DFT results

amorphous SiO2 with 4.1 OH per nm², band of the O-H stretch of hydrogen-bonded OH bonded to Si (the lower in wavenumber of 2 such; one mode per cell) at the reacting site before the step (O)2Hf(NEtMe)2* + H2O → (O)2Hf(NEtMe)(OH)* + HNEtMe (earlier: Hf(NEtMe)4 binds at O-H and loses NEtMe as HNEtMe, then the grafted group loses NEtMe as HNEtMe to another O-H), 1.5 nm² cell by DFT (PBEsol) (remark: not checked against measurements; one small patch, and a learned potential made the glass; rough, from few k-points) => integrated IR absorption intensity per cell, summed over both in-plane polarisations 2300 km/mol
Si(110):H with one H on every atop site, band of the umbrella of CH3 bonded to Si (3 modes per cell) at the reacting site after the step Si-H* + SiMe3(NMe2) → Si-SiMe3* + HNMe2, cell area 1.3 nm² by rev-vdW-DF2 (remark: not checked against measurements; the product may have lower forms) => IIR per cell (E ⊥ surface) 3.8 km/mol